Calculated properties

Task: estimate the DFT (PBEsol) result for hafnium at the zirconium position in Nb₂Zr (#227) (dopant: Hf, 25%).
Answer: lattice parameter a 7.749 Å, mean distance between the dopant and its 16 nearest neighbours 3.242 Å and relative variation of the volume per atom -0.299 %

Q: What does DFT (PBEsol) give for Ta₂O₅ (#65)?
A: The lattice parameter a is 3.840 Å, the unit cell dimension b is 13.01 Å, the c is 3.860 Å, the volumetric mass density is 7.613 g/cm³, the mean nearest-neighbour distance is 1.933 Å and the closest atom–atom distance is 1.900 Å.
Experimentally, Ta2O5 (phase not stated) has a density of 8.2 g/cm³ (printed as specific gravity).

Q: What does DFT (PBE) give for Te substituting for Cl (site 3 of 4) in NaAgCl2 (P2/m) (1 in 12)?
A: The lattice parameter a is 7.248 Å, the unit cell dimension b is 3.923 Å, the c is 10.03 Å, the mean distance between the dopant and its 6 nearest neighbours is 2.909 Å and the relative variation of the volume per atom is 5.142 %.

Q: What does r2SCAN meta-GGA give for nitrogen at the oxygen position (6-fold site) in tetragonal perovskite RuSrO₃ (#140) (dopant: N, 4.17%)?
A: The lattice parameter a is 5.555 Å, the c is 7.901 Å, the mean distance between the dopant and its 2 nearest neighbours is 1.782 Å and the relative variation of the volume per atom is 0.019 %.

Q: What does DFT (PBE) give for Sb substituting for Ti in Li4TiO4 (Cmcm) (1 in 4)?
A: The lattice parameter a is 8.142 Å, the unit cell dimension b is 7.421 Å, the c is 6.194 Å, the mean distance between the dopant and its 4 nearest neighbours is 2.006 Å and the relative variation of the volume per atom is 2.216 %.

Task: estimate the DFT (PBEsol) result for dhcp Co (P63/mmc).
Answer: lattice parameter a 2.451 Å, c 7.952 Å, volumetric mass density 9.460 g/cm³, mean nearest-neighbour distance 2.440 Å and closest atom–atom distance 2.440 Å
Experiment gives Co (hcp, P63/mmc) a density of 8.71 g/cm³ (298 K).

Task: estimate the DFT (PBEsol) result for Ge5Si3 (P3m1).
Answer: lattice parameter a 3.943 Å and c 12.93 Å

Q: What does r2SCAN meta-GGA give for antimony at the germanium position (site 2 of 4) in Ge₂Si₃ (#44) (1 of 12 replaced)?
A: The lattice parameter a is 3.922 Å, the unit cell dimension b is 3.927 Å, the c is 27.73 Å, the mean distance between the dopant and its 4 nearest neighbours is 2.596 Å and the relative variation of the volume per atom is 1.354 %.

Task: estimate the DFT (PBEsol) result for Si substituting for P in Ga5PAs4 (R3m) (1 in 4).
Answer: lattice parameter a 3.970 Å, c 48.82 Å, mean distance between the dopant and its 4 nearest neighbours 2.382 Å and relative variation of the volume per atom 0.354 %

Task: estimate the DFT (PBEsol) result for TiN (I4/mmm) (under -1% of biaxial strain in the (001) plane).
Answer: lattice parameter a 2.945 Å and c 4.226 Å

Task: estimate the PBE+D3(BJ) result for hafnium at the tin position in 2H-SnS₂ (#164) (1 of 9 replaced).
Answer: lattice parameter a 3.660 Å, c 5.810 Å, mean distance between the dopant and its 6 nearest neighbours 2.568 Å and relative variation of the volume per atom 0.207 %

Q: What does DFT (PBEsol) give for SiGeO₄ (#65) (in-plane biaxial strain of -2.25%, (001)-oriented, i.e. {001} in the tetragonal setting)?
A: The lattice parameter a is 5.926 Å, the unit cell dimension b is 5.991 Å and the c is 2.824 Å.

Q: What does DFT (PBEsol) give for HfTiO4 (Pmma)?
A: The lattice parameter a is 3.885 Å, the unit cell dimension b is 3.872 Å, the c is 10.02 Å, the volumetric mass density is 6.399 g/cm³, the mean nearest-neighbour distance is 1.978 Å and the closest atom–atom distance is 1.941 Å.
Measurements on HfTiO4 (Pbcn) find a density of 7.21 g/cm³.

Task: estimate the DFT (PBE) result for oxygen at the fluorine position in NaKGeF₆ (#216) (dopant: O, 4.17%).
Answer: lattice parameter a 8.303 Å, mean shortest interatomic distance from the doping site 1.860 Å and relative variation of the volume per atom 0.496 %

Q: What does r2SCAN meta-GGA give for zinc at the silicon position (site 3 of 4) in VTiSi₄ (#11) (dopant: Zn, 6.25%)?
A: The lattice parameter a is 6.785 Å, the unit cell dimension b is 3.568 Å, the c is 6.934 Å, the mean distance between the dopant and its 12 nearest neighbours is 2.725 Å and the relative variation of the volume per atom is 0.162 %.

Q: What does rev-vdW-DF2 give for SnCuO₂ (#99)?
A: The lattice parameter a is 3.850 Å, the c is 4.188 Å, the volumetric mass density is 5.733 g/cm³, the mean nearest-neighbour distance is 2.032 Å and the mean layer spacing is 4.188 Å.

Q: What does DFT (PBE) give for Ag₅Li₂ (#12)?
A: The lattice parameter a is 9.683 Å, the unit cell dimension b is 2.894 Å, the c is 8.602 Å, the volumetric mass density is 7.661 g/cm³, the mean nearest-neighbour distance is 2.816 Å and the β (conventional cell) is 95.74 °.

Q: What does r2SCAN meta-GGA give for manganese at the lithium position (site 1 of 2) in beta-Li₃PO₄ (dopant: Mn, 16.7%)?
A: The lattice parameter a is 6.207 Å, the unit cell dimension b is 5.252 Å, the c is 4.863 Å, the mean distance between the dopant and its 4 nearest neighbours is 2.123 Å and the relative variation of the volume per atom is 4.014 %.

Task: estimate the r2SCAN meta-GGA result for Bi substituting for Ge (site 2 of 3) in Ge3Si11 (Cm) (1 in 6).
Answer: lattice parameter a 27.90 Å, unit cell dimension b 3.901 Å, c 5.533 Å, mean distance between the dopant and its 4 nearest neighbours 2.673 Å and relative variation of the volume per atom 2.121 %

Q: What does DFT (PBEsol) give for Hg₅S₄Se (#119)?
A: The lattice parameter a is 4.202 Å, the c is 29.59 Å, the volumetric mass density is 7.691 g/cm³, the mean nearest-neighbour distance is 2.561 Å and the closest atom–atom distance is 2.551 Å.

Task: estimate the DFT (PBEsol) result for iron at the iridium position in Sn₂AuIrZr₂ (#160) (1 of 4 replaced).
Answer: lattice parameter a 4.494 Å, c 21.91 Å, mean distance between the dopant and its 8 nearest neighbours 2.645 Å and relative variation of the volume per atom -1.153 %

Task: estimate the DFT (PBE) result for AlInP₂ (#156).
Answer: lattice parameter a 4.038 Å, c 6.654 Å, volumetric mass density 3.600 g/cm³, mean nearest-neighbour distance 2.432 Å and mean bond length at the In site for 4-fold coordination 2.539 Å

Q: What does DFT (PBE) give for titanium at the rhenium position in Fe₃Re (#194) (dopant: Ti, 25%)?
A: The lattice parameter a is 5.082 Å, the c is 4.088 Å, the mean distance between the dopant and its 12 nearest neighbours is 2.561 Å and the relative variation of the volume per atom is 0.941 %.

Task: estimate the DFT (PBEsol) result for Al₂CS (#160).
Answer: lattice parameter a 3.437 Å and c 18.04 Å